Relaxed structures from a DFT study of an As vacancy near the interface of HfO2 on Ga-terminated GaAs(001)

They can include metastable forms and reference structures, such as a clean host or a free molecule. Learned potentials proposed many of the starting structures, and made any amorphous part.

A periodic cell (As39Ga48H2Hf38O87, charge -2, net moment 1 μB), relaxed in r2SCAN:
214
Lattice="11.3358 0 0 0 11.3358 0 0.2078 -0.655 27.7449" pbc="T T T"
Ga 8.307 0.376 0.241
Ga 3.363 10.869 0.203
Ga 5.518 8.32 0.252
Ga 5.92 2.699 0.443
Ga 11.067 3.064 0.379
Ga 2.519 5.553 0.457
Ga 0.408 8.172 0.578
Ga 8.689 5.6 0.772
As 7.2 9.792 1.539
As 4.348 1.296 1.652
As 9.944 1.388 1.75
As 4.211 6.888 1.754
As 1.675 9.838 1.762
As 1.351 4.083 1.899
As 7.161 4.169 1.94
As 10.129 7.058 2.009
Ga 0.135 -0.067 3.109
Ga 5.811 11.195 3.087
Ga 2.927 2.677 3.172
Ga 5.7 5.611 3.244
Ga 8.599 8.548 3.189
Ga 8.599 2.74 3.303
Ga 2.915 8.355 3.259
Ga 0.109 5.574 3.408
As 1.505 1.31 4.601
As 7.169 1.278 4.612
As 4.311 4.138 4.613
As 7.172 7.057 4.574
As 4.371 9.824 4.569
As 10.05 9.908 4.601
As 9.991 4.151 4.723
As 1.54 6.999 4.745
Ga 2.94 -0.115 6.022
Ga 5.77 2.735 6.034
Ga 5.768 8.437 6.036
Ga 8.637 -0.045 6.078
Ga 0.111 2.727 6.093
Ga 2.935 5.54 6.12
Ga 8.551 5.621 6.057
Ga 0.086 8.463 6.083
As 4.358 1.311 7.423
As 9.986 7.026 7.445
As 7.19 9.85 7.436
As 10.035 1.349 7.53
As 1.517 4.126 7.502
As 7.181 4.165 7.468
As 4.367 7.006 7.462
As 1.505 9.88 7.496
Ga 5.784 -0.069 8.876
Ga 2.926 2.647 8.91
Ga 11.33 5.519 8.877
Ga 5.771 5.591 8.898
Ga 2.92 8.418 8.882
Ga 8.58 8.442 8.874
Ga 0.177 0.017 9.021
Ga 8.671 2.839 8.976
As 4.358 4.137 10.25
As 1.487 6.935 10.197
As 7.206 1.329 10.303
As 7.159 7.055 10.302
As 4.366 9.844 10.282
As 9.962 9.862 10.283
As 10.133 4.117 10.449
As 1.475 1.52 10.468
Ga 2.906 -0.048 11.643
Ga 8.595 5.58 11.632
Ga 11.37 8.337 11.569
Ga 5.778 2.751 11.704
Ga 2.815 5.441 11.652
Ga 8.609 -0.049 11.833
Ga 5.742 8.453 11.765
As 10.317 1.519 12.738
As 1.472 9.728 12.898
As 4.293 6.94 13.014
As 7.21 4.193 13.128
As 9.906 7.034 13.107
As 4.38 1.325 13.155
Ga 1.558 4.161 13.322
As 7.072 9.84 13.3
Ga 11.093 10.993 14.042
Ga 8.707 2.54 14.177
Ga 2.71 8.217 14.335
Ga 5.551 5.419 14.436
Ga 11.436 5.767 14.532
Ga 8.683 8.521 14.643
Ga 6.008 0.316 14.702
Ga 3.202 2.896 14.7
O 7.571 1.291 14.915
O 1.583 6.863 15.036
O 9.801 9.963 14.96
O 4.274 4.329 15.322
H 3.242 9.141 15.494
O 0.575 -0.138 15.739
O 9.09 2.929 16.022
O 5.944 6.013 16.166
O 3.19 1.955 16.263
O 8.24 7.748 16.321
O 10.99 5.509 16.381
O 5.854 0.754 16.538
O 10.92 8.11 16.468
O 5.503 9.017 16.753
Hf 10.487 10.157 16.929
Hf 7.851 1.448 16.989
Hf 1.687 0.854 17.055
Hf 1.374 6.945 17.096
O 3.442 7.171 17.106
O 8.775 -0.205 17.223
O 0.771 2.714 17.152
Hf 4.229 5.202 17.246
O 3.365 -0.284 17.322
Hf 10.397 3.769 17.299
Hf 6.456 7.503 17.42
O 2.186 5.078 17.598
Hf 3.765 9.156 17.745
Hf 9.747 7.258 17.835
O 1.674 8.919 17.765
Hf 4.584 1.406 17.998
O 11.4 0.223 18.212
O 4.081 3.467 18.317
O 9.212 5.26 18.323
O 6.596 2.055 18.587
O 9.205 2.309 18.56
O 5.338 6.088 18.695
O 10.292 9.102 18.721
Hf 1.969 3.523 18.859
O 0.204 6.893 18.869
O 7.928 7.758 18.864
O 2.457 1.514 19.004
O 11.263 3.841 19.211
O 4.973 8.512 19.317
O 4.932 0.159 19.494
Hf 0.866 8.947 19.643
Hf 10.592 1.106 19.845
O 2.551 7.301 20.043
O 2.707 10.057 20.059
Hf 9.613 4.692 20.195
Hf 7.649 2.108 20.294
O 8.816 0.435 20.418
Hf 4.523 6.763 20.524
O 2.27 4.567 20.583
O 0.187 10.712 20.663
O 7.703 4.1 20.845
Hf 7.939 8.055 20.799
Hf 4.849 10.005 20.786
Hf 2.335 0.439 21.111
O 0.79 1.85 21.067
O 9.718 2.73 21.087
O 9.252 6.526 21.109
O 5.03 4.774 21.292
O 6.465 6.811 21.326
O 6.769 9.689 21.254
O 11.148 5.081 21.541
Hf 1.446 6.377 21.477
O 0.457 8.166 21.51
O 9.249 9.381 21.621
O 3.522 2.174 21.709
O 6.751 1.168 21.836
O 4.397 8.329 21.965
O 4.127 -0.115 22.216
Hf 3.403 4.063 22.229
Hf 8.064 -0.395 22.265
Hf 11.26 3.118 22.441
Hf 6.679 4.971 22.422
O 3.215 6.21 22.432
Hf 11.075 9.857 22.613
O 1.602 10.773 22.743
Hf 10.033 6.311 23.084
O 9.891 0.176 23.159
O 1.639 3.879 23.217
Hf 4.719 1.454 23.385
O 7.974 6.254 23.352
O 9.905 4.24 23.543
O 0.681 6.418 23.523
O 6.365 3.071 23.575
O 10.111 8.319 23.731
Hf 4.156 7.635 23.85
O 0.334 1.974 24.022
O 5.549 5.644 24.039
O 7.646 10.252 24.077
O 3.909 3.414 24.195
O 2.987 1.116 24.51
O 2.288 8.299 24.514
O 4.353 9.755 24.45
O 6.041 7.993 24.576
Hf 2.421 10.391 24.677
O 5.901 0.713 24.846
O 11.504 10.228 24.777
Hf 10.557 0.71 25.141
Hf 1.923 2.921 25.078
O 3.338 6.134 25.236
O 9.139 2.159 25.302
Hf 7.128 2.362 25.33
O 9.633 6.284 25.293
Hf 7.4 6.532 25.304
Hf 6.166 9.851 25.304
Hf 1.391 6.578 25.411
O 7.763 4.399 25.527
Hf 9.859 4.251 25.57
O 0.614 4.574 25.575
Hf 9.902 8.799 25.627
Hf 4.746 4.702 25.686
O 7.994 8.353 26.126
O 0.514 1.801 26.457
O 9.567 10.681 26.463
O 5.728 3.074 26.643
O 11.427 7.927 26.551
O 2.478 10.618 26.6
O 3.091 3.879 26.652
O 5.851 6.237 26.697
O 7.315 0.945 27.21
O 5.085 9.264 27.175
H 8.235 5.927 27.486
O 1.765 6.306 27.513
O 10.033 3.744 27.576

A periodic cell (As39Ga48H2Hf38O87, charge -2, net moment 1 μB), relaxed in r2SCAN:
214
Lattice="11.3358 0 0 0 11.3358 0 0.2078 -0.655 27.7449" pbc="T T T"
Ga 8.298 0.362 0.235
Ga 3.351 10.859 0.201
Ga 5.505 8.32 0.25
Ga 5.907 2.679 0.433
Ga 11.059 3.054 0.374
Ga 2.511 5.545 0.459
Ga 0.393 8.158 0.58
Ga 8.675 5.581 0.771
As 7.189 9.771 1.535
As 4.336 1.276 1.651
As 9.935 1.371 1.742
As 4.204 6.873 1.748
As 1.664 9.82 1.76
As 1.342 4.06 1.893
As 7.15 4.143 1.935
As 10.116 7.032 2.01
Ga 0.115 11.242 3.101
Ga 5.787 11.159 3.082
Ga 2.91 2.648 3.169
Ga 5.683 5.58 3.237
Ga 8.572 8.509 3.186
Ga 8.583 2.709 3.298
Ga 2.899 8.328 3.254
Ga 0.09 5.538 3.403
As 7.147 1.242 4.596
As 1.489 1.273 4.598
As 4.294 4.108 4.604
As 7.143 7.02 4.58
As 4.355 9.783 4.575
As 10.031 9.867 4.584
As 9.966 4.12 4.725
As 1.53 6.955 4.729
Ga 8.594 -0.108 6.048
Ga 5.741 2.687 6.017
Ga 2.909 11.169 6.025
Ga 0.103 2.701 6.08
Ga 2.936 5.519 6.119
Ga 8.51 5.572 6.066
Ga 0.059 8.405 6.051
Ga 5.726 8.377 6.059
As 4.336 1.265 7.412
As 9.957 6.987 7.429
As 7.163 9.799 7.435
As 10.004 1.294 7.476
As 1.51 4.102 7.485
As 7.104 4.132 7.472
As 4.342 6.954 7.512
As 1.499 9.766 7.476
Ga 0.102 5.617 8.849
Ga 0.08 -0.144 8.894
Ga 5.734 -0.141 8.871
Ga 3.038 2.743 8.886
Ga 8.569 2.725 8.881
Ga 8.535 8.371 8.875
Ga 5.665 5.479 9.003
Ga 2.836 8.288 8.977
As 1.58 1.282 10.195
As 9.999 4.174 10.229
As 7.15 1.279 10.287
As 7.132 6.992 10.321
As 4.353 9.766 10.299
As 9.927 9.792 10.28
As 1.561 6.751 10.389
As 4.176 4.2 10.455
Ga 0.261 2.828 11.525
Ga 11.404 8.27 11.525
Ga 2.964 -0.097 11.691
Ga 5.726 2.76 11.662
Ga 8.597 5.59 11.69
Ga 8.49 -0.17 11.774
Ga 5.685 8.344 11.845
As 10.138 1.354 12.84
As 4.193 6.79 12.928
As 1.522 9.669 12.874
As 7.174 4.205 13.11
As 9.966 7.025 13.132
As 4.396 1.346 13.177
As 7.049 9.791 13.322
Ga 1.37 3.898 13.376
Ga 11.202 10.896 14.045
Ga 8.632 2.63 14.195
Ga 2.872 8.213 14.339
Ga 5.563 5.548 14.446
Ga 0.27 5.818 14.525
Ga 6.026 0.315 14.709
Ga 3.273 3.008 14.714
Ga 8.722 8.521 14.651
O 7.6 1.288 14.907
O 9.84 9.975 14.946
O 1.627 6.991 15.082
O 4.4 4.345 15.376
H 3.296 9.222 15.49
O 0.611 -0.107 15.733
O 9.103 2.973 16.01
O 6.008 6.061 16.199
O 3.213 2.012 16.255
O 8.28 7.798 16.346
O 11.075 5.527 16.363
O 5.88 0.785 16.539
O 10.942 8.146 16.492
O 5.561 9.071 16.738
Hf 10.514 10.193 16.934
Hf 1.718 0.906 17.047
Hf 7.875 1.474 16.987
O 0.792 2.763 17.123
Hf 1.417 6.984 17.117
O 3.494 7.208 17.104
O 8.799 -0.181 17.214
O 3.391 -0.232 17.317
Hf 10.424 3.821 17.284
Hf 4.288 5.236 17.267
Hf 6.493 7.555 17.437
O 2.239 5.12 17.605
Hf 3.809 9.2 17.694
O 1.714 8.956 17.774
Hf 9.778 7.315 17.867
Hf 4.609 1.449 17.998
O 11.423 0.27 18.198
O 4.113 3.501 18.34
O 9.243 5.306 18.312
O 9.226 2.34 18.546
O 6.622 2.091 18.577
O 5.38 6.129 18.719
O 10.329 9.158 18.734
Hf 1.993 3.565 18.854
O 0.229 6.932 18.893
O 7.958 7.811 18.888
O 2.468 1.557 18.994
O 11.282 3.878 19.195
O 4.976 8.555 19.301
O 4.955 0.205 19.495
Hf 0.906 8.988 19.651
Hf 10.607 1.139 19.835
O 2.564 7.336 20.047
O 2.721 10.103 20.08
Hf 9.628 4.723 20.187
Hf 7.667 2.141 20.288
O 8.832 0.465 20.411
Hf 4.533 6.801 20.525
O 2.278 4.6 20.584
O 0.207 10.752 20.666
O 7.715 4.135 20.838
Hf 7.945 8.083 20.823
Hf 4.853 10.043 20.776
Hf 2.334 0.473 21.128
O 0.796 1.887 21.062
O 9.729 2.763 21.073
O 9.267 6.554 21.111
O 5.032 4.804 21.292
O 6.469 6.84 21.339
O 6.775 9.722 21.251
O 11.155 5.102 21.542
Hf 1.449 6.409 21.472
O 0.478 8.205 21.515
O 9.259 9.415 21.619
O 3.523 2.205 21.714
O 6.769 1.206 21.828
O 4.407 8.363 21.964
O 4.136 -0.084 22.218
Hf 3.406 4.095 22.232
Hf 8.069 -0.361 22.259
Hf 11.263 3.141 22.442
Hf 6.683 4.993 22.418
O 3.215 6.241 22.434
Hf 11.079 9.883 22.613
O 1.604 -0.53 22.755
Hf 10.037 6.326 23.087
O 9.893 0.202 23.16
O 1.641 3.899 23.219
O 7.977 6.275 23.349
Hf 4.715 1.481 23.39
O 9.903 4.257 23.543
O 0.683 6.439 23.523
O 6.362 3.091 23.575
O 10.11 8.336 23.724
Hf 4.158 7.66 23.848
O 0.333 1.993 24.022
O 5.553 5.661 24.04
O 7.641 10.274 24.066
O 3.908 3.435 24.196
O 2.989 1.136 24.518
O 2.292 8.317 24.519
O 4.354 9.778 24.454
O 6.042 8.013 24.576
Hf 2.422 10.407 24.682
O 5.901 0.732 24.84
O 11.502 10.24 24.775
Hf 10.554 0.723 25.139
Hf 1.922 2.935 25.078
O 3.343 6.151 25.24
O 9.136 2.172 25.305
Hf 7.127 2.378 25.324
O 9.631 6.302 25.294
Hf 7.398 6.55 25.299
Hf 6.172 9.873 25.303
Hf 1.396 6.589 25.412
O 7.761 4.415 25.522
Hf 9.856 4.266 25.571
O 0.61 4.588 25.574
Hf 9.908 8.807 25.623
Hf 4.748 4.716 25.687
O 7.996 8.371 26.12
O 0.513 1.805 26.452
O 9.566 10.687 26.458
O 5.729 3.079 26.644
O 3.09 3.886 26.65
O 11.43 7.934 26.552
O 2.466 10.63 26.605
O 5.854 6.246 26.695
O 7.298 0.919 27.2
O 5.072 9.261 27.172
H 8.227 5.916 27.49
O 1.755 6.298 27.515
O 10.027 3.735 27.572

A periodic cell (As39Ga48H2Hf38O87, charge -2, net moment 1 μB), relaxed in r2SCAN:
214
Lattice="11.3358 0 0 0 11.3358 0 0.2078 -0.655 27.7449" pbc="T T T"
Ga 8.302 0.365 0.233
Ga 5.515 8.32 0.242
Ga 3.356 10.862 0.195
Ga 5.91 2.684 0.432
Ga 11.061 3.056 0.37
Ga 2.514 5.547 0.451
Ga 0.397 8.161 0.574
Ga 8.681 5.585 0.769
As 7.195 9.778 1.533
As 4.338 1.282 1.649
As 9.938 1.376 1.739
As 4.209 6.878 1.741
As 1.668 9.825 1.755
As 1.345 4.069 1.889
As 7.153 4.15 1.934
As 10.124 7.036 2.009
Ga 5.797 11.173 3.078
Ga 0.121 11.251 3.096
Ga 2.913 2.66 3.165
Ga 5.689 5.593 3.231
Ga 2.909 8.335 3.247
Ga 8.586 8.521 3.182
Ga 8.589 2.717 3.294
Ga 0.101 5.546 3.405
As 1.49 1.285 4.593
As 7.156 1.254 4.6
As 4.301 4.122 4.602
As 7.155 7.033 4.571
As 4.363 9.797 4.566
As 10.04 9.883 4.587
As 9.974 4.124 4.721
As 1.54 6.971 4.731
Ga 5.757 2.712 6.015
Ga 5.754 8.409 6.044
Ga 2.919 11.186 6.011
Ga 8.607 -0.09 6.059
Ga 0.091 2.693 6.084
Ga 2.942 5.53 6.115
Ga 8.522 5.586 6.052
Ga 0.078 8.433 6.055
As 4.358 1.268 7.396
As 9.958 7.015 7.412
As 7.176 9.82 7.448
As 10.003 1.297 7.512
As 1.507 4.104 7.471
As 7.14 4.139 7.473
As 4.365 6.984 7.485
As 1.501 9.821 7.484
Ga 2.979 2.666 8.841
Ga 11.359 5.565 8.805
Ga 5.763 -0.105 8.889
Ga 8.585 2.735 8.937
Ga 5.75 5.564 8.947
Ga 2.914 8.385 8.919
Ga 8.563 8.405 8.887
Ga 0.088 -0.11 8.97
As 1.483 6.886 10.215
As 1.547 1.356 10.289
As 4.296 4.124 10.285
As 10.021 4.169 10.289
As 7.178 7.015 10.34
As 4.363 9.825 10.32
As 9.947 9.783 10.338
As 7.149 1.296 10.351
Ga 11.349 8.214 11.626
Ga 2.945 -0.054 11.721
Ga 5.691 2.736 11.739
Ga 0.555 3.198 11.72
Ga 8.646 5.612 11.73
Ga 8.554 -0.123 11.846
Ga 2.524 5.171 11.751
Ga 5.741 8.404 11.804
As 10.265 1.488 12.824
As 4.226 6.831 12.923
As 1.5 9.664 12.873
As 7.164 4.206 13.117
As 4.187 1.494 13.267
As 10.191 6.735 13.262
As 7.088 9.767 13.364
Ga 11.179 10.936 14.032
Ga 8.65 2.613 14.193
Ga 2.8 8.176 14.325
Ga 5.515 5.468 14.45
Ga 0.855 5.188 14.583
Ga 8.851 8.368 14.642
Ga 5.952 0.372 14.672
Ga 2.877 3.238 14.842
O 7.571 1.286 14.873
O 9.87 9.908 14.916
O 1.712 6.825 15.064
O 4.252 4.406 15.381
H 3.311 9.131 15.466
O 0.599 -0.14 15.732
O 9.063 2.953 16.025
O 5.951 6.061 16.174
O 3.112 2.047 16.256
O 11.234 5.333 16.299
O 8.272 7.759 16.364
O 5.849 0.811 16.515
O 10.904 8.057 16.495
O 5.506 9.055 16.784
Hf 10.509 10.153 16.909
Hf 7.853 1.449 16.965
Hf 1.705 0.852 17.059
Hf 1.368 6.938 17.089
O 8.804 -0.199 17.166
O 0.755 2.688 17.206
O 3.448 7.199 17.177
O 3.397 -0.249 17.282
Hf 10.415 3.791 17.28
Hf 4.259 5.239 17.299
Hf 6.474 7.544 17.427
O 2.224 5.09 17.634
O 1.66 8.948 17.742
Hf 3.764 9.184 17.766
Hf 9.732 7.326 17.923
Hf 4.592 1.435 17.995
O 11.406 0.217 18.202
O 4.101 3.481 18.35
O 9.252 5.302 18.288
O 6.608 2.067 18.571
O 9.203 2.299 18.558
O 5.389 6.121 18.725
O 10.307 9.15 18.737
Hf 1.973 3.521 18.863
O 0.207 6.909 18.888
O 7.911 7.826 18.909
O 2.48 1.51 19.011
O 11.264 3.877 19.206
O 4.972 8.534 19.338
O 4.96 0.164 19.468
Hf 0.888 8.971 19.639
Hf 10.593 1.119 19.822
O 2.551 7.333 20.049
O 2.72 10.081 20.033
Hf 9.624 4.712 20.179
Hf 7.664 2.125 20.273
O 8.827 0.444 20.419
Hf 4.523 6.794 20.534
O 2.262 4.585 20.585
O 0.209 10.734 20.664
O 7.707 4.122 20.826
Hf 7.923 8.071 20.849
Hf 4.861 10.034 20.785
O 0.792 1.876 21.043
Hf 2.325 0.454 21.104
O 9.721 2.751 21.073
O 9.26 6.549 21.092
O 5.027 4.784 21.291
O 6.764 9.71 21.294
O 6.448 6.827 21.358
O 11.141 5.094 21.543
Hf 1.442 6.396 21.467
O 0.458 8.187 21.506
O 9.248 9.405 21.626
O 3.509 2.191 21.707
O 6.76 1.191 21.822
O 4.387 8.359 21.969
O 4.121 -0.092 22.207
Hf 3.395 4.08 22.222
Hf 8.071 -0.362 22.27
Hf 11.257 3.127 22.433
Hf 6.677 4.969 22.415
O 3.213 6.229 22.427
Hf 11.077 9.869 22.609
O 1.605 10.783 22.744
Hf 10.035 6.316 23.078
O 9.901 0.199 23.154
O 1.634 3.891 23.216
O 7.978 6.26 23.336
Hf 4.708 1.472 23.382
O 9.904 4.245 23.541
O 0.682 6.43 23.519
O 6.361 3.08 23.571
O 10.108 8.324 23.723
Hf 4.157 7.651 23.847
O 0.333 1.983 24.016
O 5.557 5.654 24.04
O 7.664 10.279 24.089
O 3.906 3.427 24.189
O 2.985 1.127 24.512
O 2.29 8.309 24.518
O 4.353 9.77 24.45
O 6.048 8.011 24.559
Hf 2.42 10.399 24.674
O 5.896 0.723 24.834
O 11.5 10.232 24.771
Hf 10.554 0.716 25.134
Hf 1.919 2.93 25.072
O 3.339 6.14 25.233
O 9.134 2.164 25.301
Hf 7.125 2.367 25.322
O 9.626 6.292 25.287
Hf 7.396 6.541 25.288
Hf 6.173 9.866 25.299
Hf 1.393 6.583 25.406
O 7.758 4.406 25.518
Hf 9.853 4.259 25.566
O 0.608 4.582 25.573
Hf 9.9 8.802 25.619
Hf 4.747 4.708 25.681
O 7.99 8.359 26.121
O 0.512 1.803 26.448
O 11.422 7.927 26.548
O 9.571 10.682 26.462
O 5.727 3.074 26.64
O 3.09 3.881 26.647
O 2.469 10.625 26.599
O 5.852 6.245 26.687
O 7.3 0.923 27.199
O 5.08 9.264 27.168
H 8.229 5.917 27.488
O 1.761 6.302 27.51
O 10.027 3.735 27.57

A periodic cell (As39Ga48H2Hf38O87, charge -2, net moment 1 μB), relaxed in r2SCAN:
214
Lattice="11.3358 0 0 0 11.3358 0 0.2078 -0.655 27.7449" pbc="T T T"
Ga 8.3 0.345 0.23
Ga 5.498 8.313 0.25
Ga 3.353 10.85 0.214
Ga 5.91 2.659 0.434
Ga 11.062 3.035 0.37
Ga 2.51 5.519 0.467
Ga 0.39 8.141 0.592
Ga 8.677 5.562 0.774
As 7.186 9.757 1.535
As 4.34 1.261 1.659
As 9.936 1.354 1.739
As 4.204 6.856 1.747
As 1.666 9.803 1.764
As 1.338 4.033 1.899
As 7.149 4.126 1.935
As 10.111 7.014 2.016
Ga 5.789 11.144 3.089
Ga 0.114 11.224 3.103
Ga 2.905 2.62 3.176
Ga 5.682 5.565 3.236
Ga 8.567 8.492 3.19
Ga 8.582 2.691 3.296
Ga 2.898 8.304 3.254
Ga 0.083 5.514 3.405
As 1.491 1.238 4.609
As 7.146 1.23 4.599
As 4.283 4.094 4.596
As 7.143 7 4.586
As 4.354 9.759 4.573
As 10.03 9.85 4.585
As 9.957 4.1 4.732
As 1.526 6.931 4.725
Ga 8.596 -0.12 6.048
Ga 5.731 2.681 6.007
Ga 0.059 8.381 6.049
Ga 2.905 11.118 6.041
Ga 0.098 2.673 6.075
Ga 2.921 5.49 6.117
Ga 8.504 5.555 6.082
Ga 5.73 8.366 6.059
As 4.342 1.235 7.391
As 9.961 6.977 7.438
As 7.168 9.781 7.432
As 10.009 1.272 7.474
As 1.495 4.077 7.487
As 7.076 4.121 7.48
As 4.325 6.94 7.499
As 1.494 9.71 7.504
Ga 2.974 2.634 8.847
Ga 0.078 -0.172 8.904
Ga 5.748 -0.151 8.863
Ga 8.57 2.715 8.862
Ga 11.383 5.554 8.857
Ga 8.54 8.369 8.884
Ga 5.67 5.532 8.998
Ga 2.863 8.244 9.017
As 1.525 1.266 10.223
As 9.95 4.158 10.241
As 7.196 1.254 10.258
As 7.128 7.012 10.34
As 4.346 9.774 10.286
As 9.941 9.772 10.298
As 4.234 4.065 10.366
As 1.504 6.693 10.429
Ga 5.792 2.69 11.641
Ga 0.427 3.066 11.559
Ga 11.373 8.251 11.578
Ga 2.949 -0.102 11.675
Ga 8.586 5.596 11.705
Ga 8.576 -0.099 11.797
Ga 5.708 8.418 11.829
Ga 2.408 4.633 12.14
As 10.252 1.492 12.833
As 4.223 6.845 12.916
As 1.499 9.668 12.879
As 4.346 1.409 13.109
As 7.165 4.192 13.11
As 9.956 7.001 13.183
As 7.041 9.873 13.315
Ga 11.167 10.934 14.018
Ga 8.676 2.654 14.216
Ga 3.148 3.35 14.259
Ga 2.845 8.214 14.341
Ga 5.56 5.552 14.429
Ga 0.284 5.734 14.585
Ga 8.677 8.564 14.64
Ga 5.995 0.459 14.653
O 7.642 1.296 14.911
O 9.789 10.027 14.929
O 1.677 6.917 15.108
O 4.313 4.408 15.315
O 2.473 2.175 15.468
H 3.316 9.216 15.462
O 0.555 -0.125 15.712
O 9.071 3.036 16.049
O 5.986 6.119 16.165
O 8.266 7.856 16.354
O 5.8 1.051 16.464
O 11.023 5.638 16.463
O 11.002 8.238 16.484
Hf 1.678 1.06 16.826
O 5.577 9.177 16.78
Hf 10.466 10.261 16.921
O 3.4 -0.018 17.042
Hf 7.834 1.545 17.003
Hf 1.49 7.09 17.14
O 8.736 -0.107 17.224
Hf 4.246 5.279 17.206
O 3.564 7.31 17.164
O 0.745 2.854 17.272
Hf 10.381 3.909 17.333
Hf 6.427 7.593 17.464
O 2.232 5.204 17.674
Hf 9.798 7.344 17.799
O 1.8 9.055 17.807
Hf 3.876 9.455 17.771
O 11.394 0.368 18.128
Hf 4.62 1.392 18.068
O 4.046 3.442 18.134
O 9.21 5.367 18.355
O 9.165 2.414 18.584
O 6.565 1.974 18.711
O 5.383 6.027 18.702
O 10.315 9.211 18.711
O 2.545 1.56 18.931
Hf 1.974 3.579 18.86
O 0.254 7.035 18.89
O 7.954 7.809 18.867
O 4.949 -0.267 19.109
O 11.257 3.984 19.243
O 5.029 8.448 19.305
Hf 0.881 9.012 19.628
Hf 10.617 1.171 19.794
O 2.587 7.326 20.069
O 2.728 10.111 20.079
Hf 9.619 4.766 20.218
Hf 7.704 2.156 20.341
O 8.861 0.483 20.435
Hf 4.541 6.741 20.471
O 2.289 4.615 20.599
O 0.221 10.796 20.654
Hf 7.94 8.083 20.796
Hf 4.838 9.937 20.798
O 7.721 4.148 20.876
O 0.822 1.941 20.993
Hf 2.301 0.467 21.131
O 9.743 2.781 21.092
O 9.272 6.588 21.145
O 5.038 4.774 21.298
O 6.473 6.823 21.329
O 6.771 9.716 21.258
Hf 1.464 6.433 21.485
O 0.505 8.241 21.52
O 11.158 5.137 21.575
O 9.264 9.417 21.602
O 3.509 2.212 21.702
O 6.754 1.188 21.832
O 4.407 8.323 21.96
O 4.179 -0.046 22.104
Hf 3.405 4.1 22.246
Hf 8.074 -0.375 22.257
Hf 11.277 3.157 22.433
Hf 6.681 5.006 22.433
O 3.21 6.228 22.471
Hf 11.079 9.882 22.609
O 1.624 10.79 22.751
Hf 10.04 6.333 23.11
O 9.886 0.188 23.173
O 1.647 3.903 23.241
Hf 4.738 1.484 23.366
O 7.976 6.276 23.374
O 0.684 6.467 23.549
O 6.368 3.08 23.576
O 9.917 4.253 23.553
O 10.103 8.349 23.724
Hf 4.159 7.635 23.86
O 0.34 1.976 23.997
O 5.543 5.656 24.05
O 7.625 10.262 24.061
O 3.919 3.417 24.201
O 4.359 9.797 24.4
O 3 1.118 24.484
O 6.028 8.005 24.61
O 2.318 8.31 24.558
Hf 2.42 10.4 24.696
O 5.897 0.735 24.836
O 11.519 10.237 24.771
Hf 10.556 0.718 25.131
Hf 1.929 2.915 25.074
O 9.141 2.166 25.309
Hf 7.132 2.373 25.327
O 3.347 6.136 25.263
O 9.643 6.298 25.308
Hf 7.402 6.547 25.32
Hf 6.152 9.885 25.295
Hf 1.4 6.572 25.432
O 7.764 4.406 25.525
Hf 9.862 4.26 25.577
O 0.615 4.573 25.583
Hf 9.917 8.798 25.63
Hf 4.75 4.701 25.698
O 8.013 8.358 26.131
O 0.519 1.796 26.441
O 9.574 10.68 26.454
O 11.441 7.929 26.562
O 2.489 10.651 26.611
O 5.735 3.067 26.651
O 3.092 3.864 26.654
O 5.857 6.229 26.707
O 7.294 0.897 27.194
O 5.062 9.251 27.164
H 8.233 5.899 27.49
O 1.747 6.272 27.534
O 10.03 3.718 27.575
